ScZr2Zn6(10-10) (P6/mmm), d_slab = 19.2 Å by r2SCAN -> work function φ 4.42 eV
ordered ScSbSe1.5Te1.5, lead atom occupying an antimony lattice site (3-fold site) in a sheet, doped with 12.5% lead by WC (remark: doubtful) -> work function φ 5.02 eV
Sr5Sn2 (C2/c), (001) surface, 8.4 Å film by PBEsol -> work function φ 2.96 eV
W2ReS3Se3 (Cm), isolated sheet, 2 ML by LDA (remark: doubtful) -> work function φ 3.98 eV
Sc2NiIn2Sn4(100) (Cmmm), d_slab = 4.2 Å by PBEsol -> work function φ 4.19 eV
Nb2CP MAX phase(11-20), d_slab = 4.9 Å by PBEsol -> work function φ 4.23 eV
MgCu2In (Fm-3m), (110) surface, 8.9 Å film by HSE06 (remark: doubtful) -> work function φ 4.09 eV
CSi7(100) (C2/m), d_slab = 7.5 Å by r2SCAN -> work function φ 4.95 eV
Hf4CN3(110) (P4/mmm), d_slab = 9.1 Å by r2SCAN+D3(BJ)+SOC -> work function φ 2.26 eV
PdNi2(10-10) (P-3m1), d_slab = 9.0 Å by vdW-DF2 -> work function φ 5.26 eV
Mg4ZrAg5(110) (P4/mmm), d_slab = 6.8 Å by mBEEF -> work function φ 3.99 eV
TbIr2Si2 (I4/mmm), (100) surface, 8.1 Å film by HSE06 -> work function φ 4.36 eV
BaZnGa(010) (Pnma), d_slab = 9.7 Å by r2SCAN -> work function φ 2.38 eV
TiTaCN(11-20) (R3m), d_slab = 6.1 Å by BEEF-vdW -> work function φ 4.05 eV
Cr2ZrS4, (001) film, about 11 Å thick (on the ordered crystal's own axes), with Te for the outermost S by HSE06 -> work function φ 4.46 eV
LaGe (lanthanum monogermanide) (Cmcm), (100) facet, d_slab = 11.3 Å by r2SCAN -> work function φ 3.43 eV
AgCo2NiF8(100) (Cmmm), d_slab = 9.9 Å by r2SCAN+rVV10 (remark: not the ground state) -> work function φ 6.50 eV
Y3Au2Ga(110) (P4/mmm), d_slab = 5.0 Å by SG4 -> work function φ 3.25 eV
YNbSi(100) (I4/mmm), d_slab = 7.9 Å by LDA -> work function φ 3.73 eV
Y3CoTe(110) (P21/m), d_slab = 10.4 Å by SG4 -> work function φ 3.07 eV
TeAsCl (P63mc), isolated sheet, 5 ML by rVV10 (remark: doubtful) -> work function φ 7.31 eV
Ti2ZrMoSe8, antimony atom occupying a selenium lattice site (next to 1 Mo and 2 Ti) in a sheet, sublattice concentration 1/16 by PBEsol (remark: doubtful) -> work function φ 5.26 eV
Nb2Sn(001) (I4/mmm), d_slab = 4.5 Å by r2SCAN+SOC -> work function φ 3.39 eV
BaIrPtGa2(100) (P4/nmm), d_slab = 4.4 Å by optB88-vdW -> work function φ 2.92 eV
SrIn5(100) (Cmmm), d_slab = 9.4 Å by HSE06 -> work function φ 3.68 eV
Sc3PdAg2(101) (P4/mmm), d_slab = 9.5 Å by vdW-DF-C09 -> work function φ 2.96 eV
RhPdZnAl(110) (P4mm), d_slab = 4.3 Å by HSE06 (remark: doubtful) -> work function φ 4.64 eV
HfTiSe2Te2 (Cm), sheet, 1 layer by HSE06+D3(BJ) -> work function φ 4.92 eV
Ti2Rh (I4/mmm), (001) surface, 4.8 Å film by r2SCAN-L -> work function φ 3.74 eV
ordered ZrNi2In0.5Ga0.5(10-10) (P-3m1), d_slab = 7.2 Å by r2SCAN -> work function φ 3.82 eV
CaSn2(11-20) (R-3m), d_slab = 11.1 Å by MS0 -> work function φ 3.87 eV
MnCoGa(110) (I4mm), d_slab = 4.2 Å by HSEsol (remark: doubtful) -> work function φ 4.76 eV